{"compound": "TiSi2C3", "space_group": "P3m1", "method": "HSEsol", "calculated band gap [eV]": 1.52}